Computed values

1. Ti at the Mo(110)/α-quartz SiO$_2$(0001) coincidence interface with O-terminated SiO$_2$, substitutional at the Mo site under greatest compression, 1.19 nm² per solute, 17:6 supercell matching, rotation 4.7°, in-plane strain in SiO$_2$ of -0.9% and -4.3%: r2SCAN meta-GGA (remark: not checked against measurements; an idealized interface, with no sites tried inside the SiO2; the partner has distorted) solute segregation energy, referenced to a substitutional site in bulk Mo (negative values favour segregation) -0.88 eV
2. amorphous mixed oxide of indium, gallium and zinc in the atomic proportions 5:1:6, Zn atom (neighbours O at 1.87, 1.88 and 1.92 Å; nearest metal Zn at 3.03 Å; 2.02 Å from the defect) at an O vacancy (charge +1; the missing O was bonded to 1 In, 1 Ga and 2 Zn; nearest metals Ga at 1.7 Å, Zn at 1.8 Å, Zn at 2.0 Å, In at 2.6 Å and Zn at 3.3 Å): HSE06 on r²SCAN geometries (remark: not checked against measurements; a learned potential made the glass; the isotropic part lacks core polarization; this form is never the stable one in HSE06) contact hyperfine coupling to the Zn-67 nucleus 14.3 MHz, ⁶⁷Zn hyperfine principal value (smallest in magnitude) 10.1 MHz, ⁶⁷Zn hyperfine coupling A$_{yy}$ (intermediate-magnitude principal value) 11.1 MHz, ⁶⁷Zn HFC tensor principal value of greatest magnitude 21.7 MHz
3. Ag (Fm-3m), jump of one solute Hf atom into a neighboring Ag vacancy, 2.9 Å jump with fractional vector 0, 0.5, 0.5: LAK + a wind-force scattering model (remark: the same calculation in r2SCAN missed its lab check) K (= Z*$_w$·ρ, j ∥ jump direction, negative along the electron flow) -589 uOhm cm
4. Zn_Ti in γ-TiAl(110) (Al termination, site depth 4.2 Å), (hkl) based on the 4-atom cell: BEEF-vdW on rescaled rev-vdW-DF2 geometries (remark: the same calculation in rev-vdW-DF2 missed its lab check on pure metals) E$_{sub}$ (Zn replacing Ti, solid Zn and Ti as references) 0.41 eV
5. Co(iPr-amd)2 adsorbed on Co/Si-terminated CoSi2(110), iPr-amd: N,N'-diisopropylacetamidinate: rev-vdW-DF2 ΔE$_{ZPE}$ upon adsorption 0.04 eV, Bader net charge Q$_{ads}$ -0.37 e, adsorption-induced work function change at a coverage of one adsorbate per 1.62 nm² -1.29 eV, highest harmonic vibrational frequency of the adsorbate 3044 cm^-1
6. Cu (Fm-3m), adsorbed atomic Se on the (111) surface, unreconstructed, with the B step (close-packed, with a triangular microfacet), on the vicinal (332) surface with terraces 11.7 Å wide, one Se per 7.6 Å of step, with Se at the step, bonded to 2 Cu of the step's edge, 1 Cu of the step's foot and 2 Cu of the terrace: r²SCAN+rVV10 on rescaled PBEsol geometries (remark: not checked against measurements) energy relative to the most stable terrace site -0.36 eV
7. SiClCH3/TiSi(210) adsorption system (Si-terminated surface, crystal axes chosen so that b < c < a): optB88-vdW//rev-vdW-DF2 (remark: the same calculation in rev-vdW-DF2 missed its lab check) formation energy (gas-phase reference states: CH$_4$, SiH$_4$, HCl, H$_2$) -1.46 eV
8. ZnS (F-43m), coherent twin boundary on (111), ortho-twin, ε$_⊥$ = −3%, work term at constant σ$_⊥$ included: HSE06 on r²SCAN geometries fault-induced potential step ΔV (electron potential energy), crossing towards the cation face 0.019 eV
9. amorphous oxide of In and Zn in the atomic ratio 2:1, O atom (bonded to 4 In at 2.09 to 2.31 Å), no defects, quench #1: HSE06 on r²SCAN geometries (remark: such values missed their lab check; a learned potential made the glass; the sign means little, as η is near 1) ¹⁷O quadrupole coupling constant (C_Q) 2.98 MHz
10. reaction NH$_3$* + Cl* → NH$_2$* + HCl* on the Al/Co-terminated CoAl(110) surface: optB88-vdW//rev-vdW-DF2 (remark: the same calculation in rev-vdW-DF2 missed its lab check) barrier height from the separately adsorbed reactants 1.67 eV
11. Al$_{0.75}$Sc$_{0.25}$N (wurtzite), Mg content 4.17% and Si content 4.17% of cation sites, zero stress, one Al$_{32}$Sc$_{12}$Si$_2$Mg$_2$N$_{48}$ special quasirandom structure (SQS): DFT (PBEsol) (remark: not checked against measurements) a lattice parameter 3.230 Å, unit-cell dimension along the c axis 4.989 Å
12. pristine Ru(0001) against a methylated amorphous SiO$_2$ model of SiOCH bearing 2.8 Si-CH$_3$ and 1.4 OH groups per nm², initial uptake of tricarbonyl(trimethylenemethane)ruthenium after the inhibitor acetylacetone (enol) (100 Pa; a layer with a one-molecule gap in each cell wherever it stays), P$_{prec}$ = 10 Pa: transition-state theory on r²SCAN+rVV10 (no better than guessing on published processes) (remark: this method missed its lab check on sticking probabilities; first steps on ideal surfaces, not a film's selectivity; one patch of a glass that a learned potential made; the slab may have a lower form; this approach missed its lab check on selectivity; uptake on Ru(0001) is rough; uptake on SiOCH may be too low) log10 of the ratio of the uptake rate on Ru(0001) to that on SiOCH at 150 °C 11.0
13. Si vacancy on Mo/Si-terminated A15 Mo3Si(100), without reconstruction, thermodynamically most stable termination: r2SCAN meta-GGA (remark: not checked against measurements; a lower path may exist) Vineyard attempt frequency (along the faster of two perpendicular surface axes) 380 THz, magnitude of the saddle's imaginary frequency (along the faster of two perpendicular surface axes) 2.3 THz
14. gaseous SiMe3(OH), name: hydroxytrimethylsilane: ωB97M-V//ωB97X-D3(BJ) (remark: not checked against measurements) IP_vert 10.23 eV, adiabatic ionization energy (AIE) 9.35 eV
15. *CH$_3$Br → *CH$_3$ + *Br on the Al/Sc-terminated Al$_3$Sc(111) facet: harmonic transition-state theory on r²SCAN+rVV10//rev-vdW-DF2 (remark: the same calculation in rev-vdW-DF2 missed its lab check on barriers) log10(k$_f$/s⁻¹) at 200 °C 11.2, log10(k$_f$/s⁻¹) at 300 °C 11.7, log10(k$_f$/s⁻¹) at 400 °C 12.0, common logarithm of the rate constant of the back reaction in s⁻¹ per site, at 300 °C and unit coverages -3.9, log₁₀ of the surface reaction probability per collision from the gas phase at 300 °C 0.0
16. CHNH* → HCN* + H* on Co(0001): rev-vdW-DF2 N-H bond length in the transition state (breaking bond) 1.26 Å, imaginary frequency of the transition state (magnitude, rigid slab) 1070 cm^-1, net adsorbate charge at the transition state from Bader analysis -0.76 e, ZPE correction to the forward barrier -0.21 eV
17. gas-phase reaction ReO3(OEt) → ReO3 + OEt: PBE0-D3(BJ) R(Re-O_LG) in the reactant, LG = leaving group 1.835 Å, total WMBO to the leaving ligand 0.85, reciprocal of the compliance constant of the bond that breaks 484 N/m, net charge on the dissociating ligand in the undissociated reactant from Bader analysis -0.43 e, electronic dissociation energy with fragments kept at their geometries in the reactant 433 kJ mol⁻¹
18. HfZrO4 (P21), C on O's site, an ordered alloy, on the 2a site with 2 Zr + 2 Hf + 4 O neighbours at a mean 2.38 Å: r²SCAN with HSE06 band edges (remark: an unsure finite-size correction; the host's gap may be too narrow) trap level E$_t$ − E$_v$ (+4/+6) 2.22 eV, trap depth E$_c$ − E$_t$ (+4/+6) 3.49 eV
19. amorphous SiO$_2$ with an areal OH density of 4.1 groups/nm², reaction O-SiH2(NHtBu)* + H2O → O-SiH2(OH)* + tBuNH2 (co-reactant's ligand exchange; following O-H* + SiH2(NHtBu)2 → O-SiH2(NHtBu)* + tBuNH2; the grafted Si is bonded to one O of the surface), 1.45 nm² simulation cell: transition-state theory on rev-vdW-DF2//r²SCAN+rVV10 (remark: r2SCAN+rVV10 missed its lab check on barriers; a higher saddle may lie on the way; one patch of a glass that a learned potential made) log₁₀ of the first-order rate constant for reaction from the adsorbed state, in s⁻¹, at 400 °C 11.8
20. monoclinic HfO2 (P21/c), interstitial C, net spin 0 μB at charge +2 and 1 μB at charge +1: HSE06 hybrid DFT (remark: such barriers missed their lab check, and real ones can be far lower) classical electron capture barrier at charge +2 from the configuration coordinate diagram 0.21 eV, Marcus barrier for conduction-band electron capture by the +2 charge state 0.07 eV
21. amorphous In-Ga-Zn oxide (In:Ga:Zn = 1:3:6), O atom (neighbours Ga at 1.79 Å (which has 4 O), Zn at 1.89 Å (4 O), Zn at 1.97 Å (5 O)), defect-free, quenched sample 2, 1 eV broadening, energy scale calibrated to ZnO's measured peak: r²SCAN with half a core hole (remark: not checked against measurements; a learned potential made the glass) maximum cross-section σ$_{max}$ of the 1st of 2 O K-edge absorption peaks 1.43 Mb, O K-edge XAS peak cross-section (peak 2 of 2) 0.58 Mb
22. TiF$_3$ on the Si-terminated C49-TiSi$_2$(021) surface (a < c < b): rev-vdW-DF2 (remark: this method missed its lab check on binding energies; the surface itself rearranges) harmonic Gibbs free energy of adsorption at 10 Pa and 200 °C -0.95 eV, harmonic Gibbs free energy of adsorption at 10 Pa and 300 °C -0.67 eV, harmonic Gibbs free energy of adsorption at 10 Pa and 400 °C -0.39 eV
23. the aqueous cleavage of the Si-O bond of SiF3-OB(OH)3⁻ (a cluster model of borosilicate glass) by HF with H3O⁺, 3 further explicit waters, etchant at 1 mol/L, its parts already together, associative path: LC-ωPBE-D3(BJ)/SMD//B3LYP-D4 (remark: this method missed its lab check; in ωB97M-V/SMD it lies below a neighboring minimum, so is no barrier from that side) TS2 free energy referenced to the free reactants (H-transfer step, T = 25 °C) -26.2 kJ mol⁻¹
24. GeSi$_3$ (P-4m2), Be substitutional on Si (Be$_\text{Si}$), ordered alloy, Wyckoff position 2g with 2 Si and 2 Ge neighbors at an average distance of 2.38 Å, chemical potentials of the pure elements: rev-vdW-DF2 with HSE06 band edges (remark: not checked against measurements) formation energy for E$_F$ in the middle of the band gap 1.31 eV, most stable charge state with the Fermi level at midgap -2 e
25. surface reaction TiNBr$_3$(ads) → TiBr$_3$(ads) + N(ads) on TiN(100) with mixed N/Ti termination: harmonic transition-state theory on optB88-vdW//rev-vdW-DF2 (remark: the same calculation in rev-vdW-DF2 missed its lab check on barriers; the saddle has no imaginary mode on a rigid slab) log10(k$_f$/s⁻¹) at 200 °C -14.7, log10(k$_f$/s⁻¹) at 300 °C -9.9, log10(k$_f$/s⁻¹) at 400 °C -6.5, common logarithm of the rate constant of the back reaction in s⁻¹ per site, at 300 °C and unit coverages 11.9
26. hydroxylated wurtzite ZnO(0001), OH_br density = 5.6 nm⁻² (br = bridging), reaction O-ZnEt* → O-ZnH* + CH2=CH2 (β-hydride elimination; following O-H* + ZnEt2 → O-ZnEt* + C2H6; the grafted Zn is bonded to one O and one OH of the surface), 1.08 nm² simulation cell: HSE06-D3(BJ)//r²SCAN+rVV10 (remark: not checked against measurements; the polar slab has an unscreened field) reaction barrier 1.84 eV, reverse reaction barrier relative to the adsorbed product state 0.67 eV
27. (2×2)-O/Ru(0001) (0.25 ML, hcp hollow), surface Ru atom (bonded to O and 9 Ru, and to Cl of the adsorbate; 1.1 Å below the adsorbate-free surface's top heavy atom; one of 3 alike) beside adsorbed atomic Cl, at a coverage of 0.99/nm²: r²SCAN+rVV10 bonded Ru–O distance 2.01 Å, shortest Ru–Ru bond 2.59 Å, longest Ru–Ru bond length 2.83 Å, substrate–adsorbate bond distance d(Ru–Cl) 2.48 Å
28. a 4-atom In cluster on monolayer WSe2, lowest flat-lying form: r²SCAN+rVV10 minimum In–In distance within the cluster 2.96 Å, d$_{min}$ to surface Se 2.91 Å, total Bader charge of the cluster 0.46 e, total Hirshfeld spin moment of the cluster 0.0 μ_B, cluster–substrate binding energy excluding the relaxation of the detached cluster (positive = bound) 1.65 eV
29. aqueous reaction of water with SiF$_3$-NHSiH$_3$ (a model cluster for silicon nitride) that breaks the Si–N bond with the help of H$_2$PO$_4$⁻, 1 M etchant, 3 more waters treated explicitly, associative channel: ωB97M-V/SMD//B3LYP-D4 (remark: this method missed its lab check) electronic energy of INT3 (adduct) relative to the separated reactants -105.3 kJ mol⁻¹, electronic energy of TS4 (H transfer) relative to the separated reactants -100.6 kJ mol⁻¹, E(adduct INT4) − E(separated reactants) -118.4 kJ mol⁻¹, relative electronic energy of the Si–O bond-breaking transition state TS5 (separated reactants as zero) -59.9 kJ mol⁻¹, relative electronic energy of adduct IM5 (separated reactants as zero) -82.3 kJ mol⁻¹, electronic energy of the sixth transition state relative to the separated reactants (Si-O forms) -69.6 kJ/mol
30. pair of neutral Ag and Au atoms in vacuum, lowest unrestricted SCF solution located: scalar-relativistic r²SCAN expectation value of S² at a separation of 1.5 Å 0.00, expectation value of S² at a separation of 1.6 Å 0.00, expectation value of S² at a separation of 1.8 Å 0.00, expectation value of S² at a separation of 2 Å 0.00, expectation value of S² at a separation of 2.2 Å 0.00, expectation value of S² at a separation of 2.4 Å 0.00
31. zinc blende AlN with Mg on 16.7% of the cation sites and V on 8.33% of the cation sites, stress-free, one quasi-random Al36Mg8V4N48 cell: DFT (PBEsol) (remark: not checked against measurements; a structure has almost no gap, so the k-mesh may be too coarse) energy relative to the wurtzite-type (B4) structure 99.9 meV per formula unit
32. the aqueous cleavage of the Ga-O bond of Ga(OH)2(H2O)-OZn(OH)(H2O)2 (a cluster model of an oxide of In, Ga, Zn or Sn, such as IGZO or ITO) by F⁻, 3 further explicit waters, etchant at 1 mol/L, a path on which the metal first binds the new group: PBE0-D3(BJ)/SMD//B3LYP-D4 (remark: this method missed its lab check; includes the metal's uptake of water; the metal may hold too few waters; forms with a further bridge, which can be much lower, were left out) G$_{rel}$ of the reactant complex (RC) at 25 °C, with the infinitely separated reactants set to zero -1.6 kJ mol⁻¹, G$_{rel}$ of the 1st TS (forming Ga–F bond, 25 °C, zero at separated reactants) 27.6 kJ mol⁻¹, ΔG(separated reactants → intermediate) at 25 °C, with the bond still intact and a new ligand other than water on the metal 5.8 kJ mol⁻¹, ΔG$_{TS2}$ relative to the free reactants (Ga-O breaking, T = 25 °C) 24.4 kJ mol⁻¹, ΔG of the product complex vs. separated reactants (25 °C) 13.9 kJ mol⁻¹